First-principles data

Formula; Symmetry; System; Theory; Remark; Result; expt.
tetragonal TaVNbRu; P4mm; -; r²SCAN; -; volume 15.7 Å³/atom; -
monoclinic Sc5Nb2O12; C2/m; on the lattice of La5Nb2O12; HSE; doubtful: a missing or small moment may come from starting with too little spin, or none; N(E) within ~0.4 eV of E_F 0.080 states/eV per atom; -
orthorhombic Mg2ZnIn; Cmmm; on the lattice of Mg2AuIn; r²SCAN; -; "N(E) within ~0.2 eV of E_F 0.372 states/eV per atom; direction-averaged Drude plasma frequency 9.041 eV; direction-averaged ρλ 8.445 10⁻¹⁶ Ω m²"; -
trigonal HfNi2P2; P-3m1; -; r²SCAN; doubtful: the average over energy may be far from the value at the Fermi level itself, and can even change the other way; N(E) within ~0.2 eV of E_F 0.724 states/eV per atom; -
tetragonal ZrIr2Zn; P4/mmm; +1.5% biaxial strain in the (110) plane, other dimensions held; GGA-PBEsol; -; lowest optical-branch frequency at the BZ center (negative for an imaginary mode) 111.6 cm^-1; -
cubic TiNiCo4; F-43m; -; GGA-PBEsol; without LO-TO splitting; highest optical phonon frequency at Γ 420 cm^-1; -
Li2SrTiO4; I-42m; -; LDA+U; -; bulk modulus 98 GPa; -
monoclinic TaNbMo2; C2/m; -; HSE; without LO-TO splitting; highest optical phonon frequency at Γ 247 cm^-1; -
orthorhombic Ta3Nb5Pt2; Amm2; -; MS1; -; formation energy -0.25 eV/atom; -
trigonal HfSnS4; P-3m1; -; r²SCAN+D3(BJ); -; formation energy -1.24 eV/atom; -
AgGa4AlSe8; P-42m; -; r²SCAN; -; m_h* (harmonic average over directions) 0.887 m_e; -
rhombohedral BeZn3Te4; R3m; -; MACE-MPA-0+D3(BJ) (machine-learned potential); without LO-TO splitting; highest optical phonon frequency at Γ 486 cm^-1; -
LuOBr; P4/nmm; -; WC; doubtful: it includes the strain energy of another functional's geometry; formation energy -2.95 eV/atom; -
hexagonal ScTa3; P6_3/mmc; -; r²SCAN+SOC; -; N(E) within ~0.2 eV of E_F 0.999 states/eV per atom; -
rhombohedral CdBiSbTe; R3m; -; GGA-PBEsol; -; lowest optical-branch frequency at the BZ center (negative for an imaginary mode) 16.71 cm^-1; -
hexagonal BaGeTeO6; P-6c2; -; r²SCAN; -; m_h* (harmonic average over directions) 1.712 m_e; -
tetragonal NiAg3; I4/mmm; -; GGA-PBEsol; -; "N(E) within ~0.2 eV of E_F 0.503 states/eV per atom; ⟨v_F⟩ 5.588 10⁵ m/s; direction-averaged Drude plasma frequency 5.648 eV; bare in-plane plasma frequency ω_p,ab 5.550 eV; c-axis unscreened plasma energy 5.841 eV; direction-averaged ρλ 10.11 10⁻¹⁶ Ω m²"; -
hexagonal InAl3S4; P6_3mc; -; rVV10; -; bulk modulus 35 GPa; -
orthorhombic Na4Br2IClF4; Amm2; -; GGA-PBEsol; doubtful; m_h* (harmonic average over directions) 2.008 m_e; -
trigonal InAlBAs3; P3m1; -; MACE-MPA-0 (machine-learned potential); -; formation energy 0.05 eV/atom; -
t-ZrO2; -; at 20 GPa; r²SCAN; -; "polycrystalline shear modulus in the Voigt-Reuss-Hill approximation 120.4 GPa; Hill Young's modulus E_H 317.2 GPa; elastic modulus C11 494.6 GPa; elastic modulus C12 306.9 GPa; elastic modulus C13 134.3 GPa"; "ZrO2 (P42/nmc) at ambient pressure: Young's modulus = 200 GPa (TZP ceramic); ZrO2 (monoclinic, P21/c) at ambient pressure: shear modulus = 96.3 GPa (polycrystal, 298 K)"
rhombohedral Sr2PdPt; R3m; on the lattice of Sr2PdCu; GGA-PBEsol; -; lowest optical-branch frequency at the BZ center (negative for an imaginary mode) 79.24 cm^-1; -
rhombohedral BaSrTe2; R-3m; +3% uniaxial strain along [11-20], other dimensions held; GGA-PBEsol; -; "elastic strain energy 6.007 meV/atom; σ_uniaxial (tensile > 0) 1.606 GPa"; -
cubic CoGaSn; F-43m; -; r²SCAN; -; "elastic modulus C44 44.71 GPa; Hill-averaged Poisson ratio 0.332; isotropic aggregate V_P 4.724 km s⁻¹; aggregate shear-wave velocity V_S 2.368 km s⁻¹; θ_D^el 307.9 K"; -
orthorhombic Sc2InN3; Immm; -; BEEF-vdW; -; lowest optical-branch frequency at the BZ center (negative for an imaginary mode) 128.5 cm^-1; -
tetragonal YBaCuFeO5; P4mm; -1% uniaxial strain along [001]; GGA-PBEsol; not the ground state; theoretical bandgap 0.00 eV; -
CsCdBiCl6; P312; -; HSE; -; "elastic modulus C33 12.69 GPa; elastic modulus C44 4.94 GPa; Hill-averaged Poisson ratio 0.336; isotropic aggregate V_P 2.414 km s⁻¹; aggregate shear-wave velocity V_S 1.201 km s⁻¹; θ_D^el 120.5 K"; -
monoclinic ZnPt2Si2; C2/m; -; optB86b-vdW; -; theoretical bandgap 0.00 eV; -
rhombohedral AuCd2Ga; R3m; -; r²SCAN+SOC; -; volume 21.6 Å³/atom; -
tetragonal LaFeGa5; P4/mmm; -; vdW-DF-cx; "not the ground state; doubtful"; N(E) within ~0.2 eV of E_F 0.490 states/eV per atom; -
TiSb2Rh9; P-3m1; -; r²SCAN+SOC; -; N(E) within ~0.4 eV of E_F 0.675 states/eV per atom; -
monoclinic MgZn4Se3Te2; Cm; -; HSE; -; volume 26.1 Å³/atom; -